Computed values

Calculations on a surface Hf atom (bonded to 6 O, and to Ru of the adsorbate; 1.6 Å below the adsorbate-free surface's top heavy atom) beside the adsorbed product of the step O-H* + Ru(EtCp)(dmpd) → O-Ru(EtCp)* + Hdmpd (dmpd = 2,4-dimethylpentadienyl) on HfO2(-111) (monoclinic, hydroxylated, 2.3 terminal OH nm⁻² + 2.3 bridging OH nm⁻²) (coverage 0.76 per nm²) with r²SCAN ΔSCF on r²SCAN+rVV10 geometries (remark: its lab check passed, but had no case like this; its calibration, in a metal, may not carry over; the product may have lower forms; less sure for a transition metal in a compound) yield a core-level Hf 4f7/2 binding energy (from the vacuum level of the adsorbate-free surface, calibrated to one measured line) of 20.99 eV.